Ni5IrGe2 (Pbam, no. 55) | DFT (r2SCAN) | first-neighbor distance r(Ni–Ge): 2.48 Å | closest Ni–Ni contact distance: 2.49 Å | first-neighbor distance r(Ir–Ge): 2.55 Å
La2Rh3Al9 (C2/c, no. 15) | DFT (r2SCAN) | mean Bader charge on lanthanum atoms: 1.23 e | mean Bader charge on rhodium atoms: -3.70 e | mean Bader charge on aluminum atoms: 0.96 e
Y2Ru3Ga4 (Fmmm) | DFT (r2SCAN) | d ln M/d ln V: 1.64 | bulk modulus: 113 GPa
ScMgHf (P4/nmm, no. 129) | DFT (r2SCAN) | real part of the relative permittivity at 633 nm: -9.0 | optical dielectric constant (imaginary part, 633 nm): 21
CoNiPd (C2/m, no. 12) | DFT (r2SCAN) | Co 3d PDOS at E_F (states/eV/Co atom): 0.99 | Ni 3d PDOS at E_F (states/eV/Ni atom): 0.71 | Pd 4d PDOS at E_F (states/eV/Pd atom): 0.31
ScRh4Sn3 (I4/mmm) | DFT (r2SCAN) | electronic density of states at the Fermi level N(E_F): 0.52 per eV per atom
C12H18NiO4 (P-1, no. 2) | r2SCAN+rVV10 | shear modulus G: 6.8 GPa | Young's modulus: 17.4 GPa | ν: 0.28 | ρ_calc: 1.62 g/cm3 | bulk modulus: 11.6 GPa | universal anisotropy index (5G_V/G_R + K_V/K_R − 6): 8.7
Cu2MgO4 (I4_1/a, no. 88) | DFT (r2SCAN) | size of the Mg NMR quadrupolar coupling C_Q: 4.18 MHz | highest Mg NQR frequency: 1.25 MHz | V_zz at the O nucleus: -11.8 ×10²¹ V/m² | oxygen electric field gradient (EFG) asymmetry parameter: 0.60 | size of the O NMR quadrupolar coupling C_Q: 7.31 MHz | highest O NQR frequency: 2.07 MHz
FrFeCr2O8 (P-3, no. 147) | hybrid DFT (HSE06) | calculated smallest direct band-gap energy E_g,dir: 3.29 eV | calculated electronic band gap E_g with SOC included: 3.24 eV
Zr3CoIr (C2/m) | DFT (r2SCAN) | mean Bader charge on zirconium atoms: 1.28 e | mean Bader charge on cobalt atoms: -1.66 e | mean Bader charge on iridium atoms: -2.19 e
CaPtZn (P-62m, no. 189) | DFT (r2SCAN) | atomic volume: 19.6 Å³/atom
Ra2CuScO4 (P4/mmm) | DFT (r2SCAN) | atomic volume: 17.6 Å³/atom